{"formula": "LiPt", "sg": "No. 187", "xc": "phonons alone in r2SCAN, at 300 K", "mean free path of conduction electrons at 300 K with the r2SCAN meta-GGA [nm]": 25.7}
{"formula": "BaPt₃Be₂", "sg": "No. 191", "xc": "phonons alone in r2SCAN, at 300 K", "mean free path of conduction electrons at 300 K with the r2SCAN meta-GGA [nm]": 12.8}
{"formula": "Ni2PdBe3", "sg": "P4/mmm", "xc": "phonons alone in r2SCAN, at 300 K", "mean free path of conduction electrons at 300 K with the r2SCAN meta-GGA [nm]": 19.2}
{"formula": "Ni₄Be₃Si₃", "sg": "No. 164", "xc": "phonons alone in r2SCAN, at 300 K", "mean free path of conduction electrons at 300 K with the r2SCAN meta-GGA [nm]": 21.4}
{"formula": "KB₆ (potassium hexaboride)", "sg": "No. 221", "xc": "phonons alone in r2SCAN, at 300 K", "mean free path of conduction electrons at 300 K with the r2SCAN meta-GGA [nm]": 25.3}
{"formula": "NbCoP2", "sg": "P63/mmc", "xc": "phonons alone in r2SCAN, at 300 K", "mean free path of conduction electrons at 300 K with the r2SCAN meta-GGA [nm]": 7.9}
{"formula": "antiperovskite Sc₃InN", "xc": "phonons alone in r2SCAN, at 300 K", "mean free path of conduction electrons at 300 K with the r2SCAN meta-GGA [nm]": 9.8}
{"formula": "LiCu₅P₂", "sg": "No. 71", "xc": "phonons alone in r2SCAN, at 300 K", "mean free path of conduction electrons at 300 K with the r2SCAN meta-GGA [nm]": 10.8}
{"formula": "ScPd₃H", "sg": "No. 221", "xc": "phonons alone in r2SCAN, at 300 K", "mean free path of conduction electrons at 300 K with the r2SCAN meta-GGA [nm]": 21.9}
{"formula": "Pt₂SnSb", "sg": "No. 187", "xc": "phonons alone in r2SCAN, at 300 K", "mean free path of conduction electrons at 300 K with the r2SCAN meta-GGA [nm]": 8.9}
{"formula": "YbRu2P2", "sg": "I4/mmm", "xc": "phonons alone in r2SCAN, at 300 K", "mean free path of conduction electrons at 300 K with the r2SCAN meta-GGA [nm]": 14.1}
{"formula": "half-Heusler MgCuSn", "xc": "phonons alone in r2SCAN, at 300 K", "mean free path of conduction electrons at 300 K with the r2SCAN meta-GGA [nm]": 19.1}